CeIrAl4Si2 in P4/mmm was studied in PET-OMat-S (machine-learned potential), where its average volume per atom equals 18.1 Å³/atom.